Calculated properties

At the r²SCAN+rVV10 level, Cl/Ni(111) with 14.4 Cl atoms nm⁻² adsorbed on the originally clean surface (0.62 nm² slab cell) (remark: a rebuilt layer, which a real surface needn't reach; its electronic state is in doubt) shows a nbb,broken per simulation cell of 16.